DFT results

[r2SCAN on HSE06 geometries] Si-I, iron interstitial, charge +1, spin 3/2, about C3v symmetry, nucleus: Si with 4 Si at 2.33 to 2.35 Å, 4.8 Å from the atom with the most spin: net spin on the atom (in its Voronoi cell) = 0.032 electrons